crystal; symmetry; case; functional; remark; ²⁷Al Fermi contact coupling A_iso [MHz]; ²⁷Al anisotropic hyperfine constant b (A∥ = a + 2b) [MHz]
2H-AlN; -; antisite Al on the N sublattice, charge -1, spin 1/2, about Cs symmetry, nucleus: Al with 3 N at 1.87 to 1.91 Å and 1 Al at 2.27 Å, 2.27 Å from the atom with the most spin, mean of 2 alike; r2SCAN on HSE06 geometries; the isotropic part lacks core polarization; 225; 22.3
alpha-Al2O3; R-3c; C on Al's site next to N on O's site, charge +1, spin 1/2, about C1 symmetry, nucleus: Al with 5 O at 1.84 to 1.97 Å and 1 N at 2.05 Å, 2.05 Å from the atom with the most spin; r2SCAN on HSE06 geometries; "this charge is never the stable one; the isotropic part lacks core polarization"; -12.2; 1.18